First-principles data

Compound; Symmetry; Functional; Lowest zone-center optical phonon frequency (negative if imaginary) [cm⁻¹]
Sc4InC2Pb; P-6m2; PBEsol; 47.99
Ba2Pt4GeSb3; P-4m2; MACE-MPA-0 (machine-learned potential); -50.33
AuAlGeSe4; I-4; MACE-MPA-0 (machine-learned potential); 22.62
HfZrTa6Ge4; Amm2; PBEsol; -45.97
MnCu2Ga; F-43m; PBEsol; 167.9
Cr7Ni; Im-3m; PET-OMat-S (machine-learned potential); 67.08
In5GaAs3Sb3; Pmm2; PET-OMat-S (machine-learned potential); 30.75
Mg2AuAlTe4; I-42m; vdW-DF-cx; 20.03